Computed values

According to r²SCAN + SOC, positive charge carriers (holes) in tetragonal Na$_4$BeAlSi$_4$O$_{12}$Cl [I$\bar{4}$] (remark: The holes are so heavy that they may hop rather than move in bands, which the calculation assumes) has a peak τ-scaled power factor σS²/τ at 300 K of 4.0 ×10¹⁰ W/(m K² s), a peak τ-scaled power factor σS²/τ at 600 K of 2.9 ×10¹⁰ W/(m K² s) and a peak τ-scaled power factor σS²/τ at 900 K of 2.5 ×10¹⁰ W/(m K² s).

According to r²SCAN + SOC, positive charge carriers (holes) in monoclinic As$_2$Se$_2$S [C2/m] (remark: The undoped crystal's own electrons and holes change the coefficient by 10 μV/K or more up to 10¹⁸ per cm³ at 600 K and up to 10¹⁹ at 900 K, and the second set's often at heavier doping and lower temperature too. Those values, of which some even have their sign reversed, hang on the gap, and on giving electrons and holes the same relaxation time. r2SCAN usually makes a gap too narrow. HSE06 gives these bands a gap of 1.08 eV) has a peak τ-scaled power factor σS²/τ at 300 K of 15 ×10¹⁰ W/(m K² s), a peak τ-scaled power factor σS²/τ at 600 K of 31 ×10¹⁰ W/(m K² s) and a peak τ-scaled power factor σS²/τ at 900 K of 38 ×10¹⁰ W/(m K² s).

According to HSE06 + SOC, electron carriers in monoclinic Ca$_2$AgTaO$_6$ [P2$_1$/m] has a peak relaxation-time-normalized power factor at 300 K with S at least 100 μV K⁻¹ in absolute value of 7.4 ×10¹⁰ W/(m K² s).

According to HSE06 + SOC, positive charge carriers (holes) in rhombohedral perovskite lanthanum gallium oxide has a peak τ-scaled power factor σS²/τ at 300 K of 50 ×10¹⁰ W/(m K² s), a peak τ-scaled power factor σS²/τ at 600 K of 85 ×10¹⁰ W/(m K² s) and a peak τ-scaled power factor σS²/τ at 900 K of 100 ×10¹⁰ W/(m K² s).